First-principles data

[rev-vdW-DF2] hexagonal ZrMoTe4 (space group P-6m2), Br-for-Te substitution (next to 3 Mo), 2.78% Br substitution: density of electronic states g(E) within roughly 0.4 eV on either side of the Fermi level = 0.439 states/eV per atom
[RPBE] orthorhombic ScGaAlN3 (space group Imm2), (010) surface, slab thickness = 8.7 Å: ionization energy = 4.29 eV
[DFT (r2SCAN)] TiWRh2 (space group P4/mmm), Mo substituting for W, 12.5% Mo: a-axis length = 2.801 Å, c = 7.489 Å, average bond length at the dopant site (12 nearest neighbors) = 2.760 Å, change in cell volume per atom = -0.148 %
[DFT (PBE)] quartz-type germania, (0001) surface, slab thickness = 5.8 Å: ionization energy = 8.18 eV
[optB88-vdW] rhombohedral ordered Hf0.4Zr0.6N (space group R-3m): density of electronic states g(E) within roughly 0.4 eV on either side of the Fermi level = 0.325 states/eV per atom
[DFT (PBEsol)] rhombohedral ordered Hf0.5Zr0.5Se2 (space group R-3m), (11-20) surface, slab thickness = 7.4 Å (remark: doubtful): density of electronic states g(E) within roughly 0.2 eV on either side of the Fermi level = 0.259 states/eV per atom
[DFT (PBEsol)] rhombohedral Ti3HfCN3 (space group R3m), vanadium-for-Ti substitution (site 1 of 3), doped at 1 in 12, biaxially strained by +4.5% in the (0001) plane: density of electronic states g(E) within roughly 0.4 eV on either side of the Fermi level = 0.380 states/eV per atom, spin polarisation in the vicinity of the Fermi level = 0.94 %
[DFT (LDA)] HfPt3Se4Te4 (space group P3m1), sheet, 1 layer: calculated smallest direct gap = 0.480 eV